Formula, Symmetry, Theory, Result
RbIn2AcCl6, #146, r2SCAN+rVV10 shifted to the HSE06 gap, long-wavelength index of refraction 1.88; high-frequency dielectric constant ε∞ 3.53; 589 nm refractive index 1.94; Δn(λ → ∞) 0.005; birefringence at 589 nm 0.011; V-number 19
Cu2FeIrO4, #164, r2SCAN+U shifted to the HSE06 gap, long-wavelength index of refraction 2.68; high-frequency dielectric constant ε∞ 7.18; 589 nm refractive index 2.87; Δn(λ → ∞) 0.147; birefringence at 589 nm 0.228; direct absorption onset at α = 1 μm⁻¹ 1.59 eV
KNa2Sn2Br7, #44, r2SCAN+rVV10 shifted to the HSE06 gap, long-wavelength index of refraction 2.27; high-frequency dielectric constant ε∞ 5.16; 589 nm refractive index 2.50; Δn(λ → ∞) 0.266; birefringence at 589 nm 0.298; direct absorption onset at α = 1 μm⁻¹ 1.52 eV
LaAgSnTe3, P21/m, r2SCAN+rVV10 shifted to the HSE06 gap, long-wavelength index of refraction 3.55; high-frequency dielectric constant ε∞ 12.6; 589 nm refractive index 4.66; Δn(λ → ∞) 0.218; birefringence at 589 nm 0.688; direct absorption onset at α = 1 μm⁻¹ 1.54 eV
Na3La2CeTe6, #12, r2SCAN+rVV10 shifted to the HSE06 gap, long-wavelength index of refraction 2.41; high-frequency dielectric constant ε∞ 5.81; 589 nm refractive index 2.58; Δn(λ → ∞) 0.117; birefringence at 589 nm 0.155; direct absorption onset at α = 1 μm⁻¹ 3.21 eV
SrCaSn2O6, #31, r2SCAN shifted to the HSE06 gap, long-wavelength index of refraction 1.92; high-frequency dielectric constant ε∞ 3.70; 589 nm refractive index 1.96; Δn(λ → ∞) 0.010; birefringence at 589 nm 0.010; V-number 34
AgHgInF6, P42nm, r2SCAN shifted to the HSE06 gap, long-wavelength index of refraction 1.61; high-frequency dielectric constant ε∞ 2.59; 589 nm refractive index 1.65; Δn(λ → ∞) 0.016; birefringence at 589 nm 0.010; direct absorption onset at α = 1 μm⁻¹ 2.63 eV
cerium ultraphosphate (CeP5O14), #1, r2SCAN+U shifted to the HSE06 gap, long-wavelength index of refraction 1.54; high-frequency dielectric constant ε∞ 2.38; 589 nm refractive index 1.55; Δn(λ → ∞) 0.018; birefringence at 589 nm 0.018; V-number 96